First-principles data

Within PET-MAD-S 1.6 (machine-learned potential), HfSiC2 (R3m) is found to have a formation energy of -0.13 eV atom⁻¹.

A neutral Si-on-Mg antisite defect (SiMg) (next to 8 Li, 2 Mg and 4 Si) in cubic Li2MgSi (P-43m) (supercell of 32 atoms) was studied in GGA-PBE, where its calculated HOMO-LUMO gap equals 0.000 eV.

A neutral Ta-on-Ge antisite defect (TaGe) in orthorhombic GeSi3TaTi3 (Pmm2) (32-atom cell, chemical potentials of the pure elements) was studied in r2SCAN+SOC (remark: doubtful: it includes the strain energy of another functional's geometry), where its formation energy E_f equals 0.70 eV.

Within MACE-MPA-0+D3(BJ) (machine-learned potential), a free-standing 2D crystal of β-GaSe (number of layers: 1) is found to have an energy of cleavage of 0.33 J m-2.

A Cd-for-Sc substitution (CdSc) (site 1 of 2) in tetragonal AlInN4Sc2 (I-4m2) (1 out of 8) was studied in WC (remark: doubtful), where its net μ_spin per cell equals 0.367 μ_B and its max. atomic spin moment ms equals 0.028 μ_B.

cubic Ag3CuI4 (P-43m) was studied in PET-MAD-S 1.6 (machine-learned potential), where its atomic volume equals 33.2 Å³ per atom.

Within SCAN, the (100) face of orthorhombic Al2Ga2InP5 (Imm2) (5.9 Å slab) is found to have an E_vac − E_CBM of 5.06 eV.

A neutral vacancy (VAg) (site 1 of 2) in 4H-Ag (P6_3/mmc) (supercell of 36 atoms) was studied in SCC-DFTB (tight binding), where its N(E) within ~0.4 eV of EF equals 0.353 states/eV per atom.

Within GGA-PBEsol, the (100) surface of Cu2NCl (C2) (9.5 Å film) (remark: doubtful: the gap is so narrow that the bands may be crossed or inverted) is found to have a calculated minimum direct energy gap of 0.254 eV.

The (100) surface of GeSiO4 (Pmn21) (5.6 Å film) was studied in HSE06@PBE, where its calculated band gap equals 4.66 eV.

A free-standing 2D crystal of Te2W was studied in RPBE, where its work function φ equals 4.33 eV.

The (110) face of tetragonal C2HfTa (P4/mmm) (6.8 Å slab) was studied in GGA-PBE, where its work function φ equals 3.33 eV.